1. MgCd3Zn2Te5S in Cm: DFT-HSE06 energy of mixing ΔE_mix (reference states: MgCd3Zn2S6 and MgCd3Zn2Te6, both in space group Cm) 43.12 meV per atom